r²SCAN gives the recoil ejection of SiCl from the surface of SiO2 α-cristobalite (101) with 4.9 Q3 silanols per nm², subsequently modified by adding 0.6 HCl per nm² (kick along the outward normal to the group SiCl as a whole, which has 3 Si-O bonds to the surface and whose Si lies 3.51 Å below the highest atom, 1.63 nm² cell at 0 K) a pre-kick mean Si-O bond length to the surface of 1.61 angstrom, an intragroup Si-Cl bond length before the kick of 2.03 angstrom, a net Bader charge on the group before the kick of 2.42 e, a Bader partial charge on the recoil silicon atom before it is kicked of 3.17 e and an average net atomic charge (Bader) per O atom bonded to it before the recoil is applied of -1.62 e.